DFT results

[r2SCAN] LaRhSi [No. 198]: interband part of Im ε(ω) at a photon energy of 3 eV = 13, interband part of Im ε(ω) at a photon energy of 5 eV = 7.0
[r2SCAN] TiPdSn [No. 194]: interband part of Im ε(ω) at a photon energy of 0.5 eV = 41, interband part of Im ε(ω) at a photon energy of 0.75 eV = 35, interband part of Im ε(ω) at a photon energy of 1 eV = 27, interband part of Im ε(ω) at a photon energy of 1.25 eV = 24, interband part of Im ε(ω) at a photon energy of 1.5 eV = 22, interband part of Im ε(ω) at a photon energy of 2 eV = 17